First-principles data

formula  system  functional  remark  result
OH-terminated m-HfO₂(1̄11) (terminal OH: 2.3 nm⁻², bridging OH: 2.3 nm⁻²)  surface O atom (bonded to H and 2 Hf; 0.3 Å below the adsorbate-free surface's top heavy atom) beside the adsorbed product of the step O-H* + Ru(EtCp)2 → O-Ru(EtCp)* + EtCpH, surface concentration Γ = 0.76 nm⁻²  PBEsol ΔSCF on r2SCAN+rVV10 geometries  its lab check passed, but had no case like this; the product may have lower forms  core-level O 1s binding energy (from the vacuum level of the adsorbate-free surface, calibrated to one measured line) 536.33 eV; core-level O 1s binding-energy shift (relative to the substrate's own line) 0.99 eV
clean α-Al₂O₃(0001)  surface O atom (bonded to 3 Al, and to Si of the adsorbate; 0.1 Å below the adsorbate-free surface's top heavy atom; one of 3 alike) beside reacted SiH2 (split into Si (on O) and 2 × H (on Al)), surface concentration Γ = 0.73 nm⁻²  r2SCAN ΔSCF on r2SCAN+rVV10 geometries  its lab check passed, but had no case like this; other products may be lower  core-level O 1s binding energy (from the vacuum level of the adsorbate-free surface, calibrated to one measured line) 536.25 eV; core-level O 1s binding-energy shift (relative to the substrate's own line) 0.91 eV; initial-state part of the O 1s shift (relative to the substrate's own line) 0.90 eV; final-state (screening) part of the O 1s shift (relative to the substrate's own line) 0.01 eV
silanol-terminated SiO₂ (α-cristobalite, (101) face) with 4.9 single ≡Si–OH sites per nm²  O atom (in Cl3H2HfO3Zr; bonded to H, Hf and Zr) of the adsorbed product of the step Hf-O-H* + ZrCl4 → Hf-O-ZrCl3* + HCl (earlier: HfCl4 binds at O-H and loses Cl as HCl, then H2O replaces the grafted group's Cl with OH, releasing HCl (three times)), surface concentration Γ = 0.61 nm⁻²  HSE06 ΔSCF on r2SCAN+rVV10 geometries  its lab check passed, but had no case like this; the product may have lower forms  core-level O 1s binding energy (from the vacuum level of the adsorbate-free surface, calibrated to one measured line) 538.50 eV; core-level O 1s binding-energy shift (relative to the substrate's own line) 0.55 eV
O(2×2)/Ru(0001) surface with hcp-site O at 1/4 ML coverage  surface O atom (bonded to 3 Ru, and to Si of the adsorbate; 0.4 Å above the adsorbate-free surface's top heavy atom) beside reacted SiMe3Cl (split into C3H9Si (on O) and Cl (on Ru)), surface concentration Γ = 0.99 nm⁻²  PBEsol ΔSCF on r2SCAN+rVV10 geometries  its lab check passed, but had no case like this; other products may be lower  core-level O 1s binding energy (from the Fermi level, calibrated to one measured line) 530.87 eV